Calculated properties

At the RPA on RPBE's orbitals, for r2SCAN's lowest face level, orthorhombic TaNi3 shows a surface energy by the RPA of 2.63 J/m².
At the RPA on RPBE's orbitals, for r2SCAN's lowest face level, CsCl-type OsAl shows a surface energy by the RPA of 2.80 J/m².
According to RPA on RPBE's orbitals, for r2SCAN's lowest face, rhombohedral Hf2CN in R-3m has a surface energy by the RPA of 1.98 J/m².
At the RPA on RPBE's orbitals, for r2SCAN+rVV10's lowest face level, cubic MgTi3N4 in Pm-3m shows a surface energy by the RPA of 1.51 J/m².
According to RPA on RPBE's orbitals, for r2SCAN's lowest face, monoclinic LiBaLuS3 in C2/m has a surface energy by the RPA of 0.58 J/m².
At the RPA on RPBE's orbitals, for r2SCAN+rVV10's lowest face level, trigonal AgScSe2 in P-3m1 shows a surface energy by the RPA of 0.49 J/m².
According to RPA on RPBE's orbitals, for r2SCAN's lowest face, B20 CoSi in P213 has a surface energy by the RPA of 2.16 J/m².
According to RPA on RPBE's orbitals, for r2SCAN+rVV10's lowest face, B1 baria has a surface energy by the RPA of 0.46 J/m².
According to RPA on RPBE's orbitals, for r2SCAN's lowest face, Heusler Ni2NbGa has a surface energy by the RPA of 2.20 J/m².
According to RPA on RPBE's orbitals, for r2SCAN+rVV10's lowest face, TiMoB2 in Amm2 has a surface energy by the RPA of 3.50 J/m².
At the RPA on RPBE's orbitals, for r2SCAN's lowest face level, delafossite copper aluminum dioxide in R-3m shows a surface energy by the RPA of 1.07 J/m².
At the RPA on RPBE's orbitals, for r2SCAN's lowest face level, tetragonal TiCuAl2 in P4/mmm shows a surface energy by the RPA of 1.97 J/m².